{"formula": "intermetallic TiCrSn", "sg": "I4mm, No. 107", "xc": "r2SCAN meta-GGA", "calculated electronic band gap [eV]": 0.00}
{"formula": "sodium silver phosphide (Na2AgP)", "sg": "P6_3/mmc, No. 194", "xc": "HSE06 hybrid DFT", "calculated electronic band gap [eV]": 0.23}
{"formula": "cesium sodium titanium telluride (Cs2Na2TiTe4)", "sg": "P4_2/mcm, No. 132", "xc": "r2SCAN meta-GGA", "calculated electronic band gap [eV]": 1.55}
{"formula": "intermetallic MnFe4Al3", "sg": "P4/mmm, No. 123", "xc": "DFT (PBEsol)", "calculated electronic band gap [eV]": 0.00}
{"formula": "lanthanum gold arsenide (La3Au3As4)", "sg": "C2/m, No. 12", "xc": "r2SCAN meta-GGA", "calculated electronic band gap [eV]": 0.00}
{"formula": "hexagonal MnNiGa", "sg": "P6_3/mmc, No. 194", "xc": "r2SCAN meta-GGA", "calculated electronic band gap [eV]": 0.00}
{"formula": "lanthanum ruthenium arsenide (LaRu5As3)", "sg": "Cmcm, No. 63", "xc": "r2SCAN meta-GGA", "calculated electronic band gap [eV]": 0.00}
{"formula": "NaAsTeO6", "sg": "P312, No. 149", "xc": "HSE06 hybrid DFT", "calculated electronic band gap [eV]": 4.77}